| compound | space group | system | functional | remark | result |
|---|---|---|---|---|---|
| tetragonal intermetallic WCoPt2 | I4/mmm | - | EAM (force field) | - | bulk modulus B 240 GPa |
| cubic cobalt gallium germanide (Co2GaGe) | Fm-3m | (110) face, d_slab = 8.1 Å | r2SCAN meta-GGA | doubtful | E_vac − EF 4.68 eV |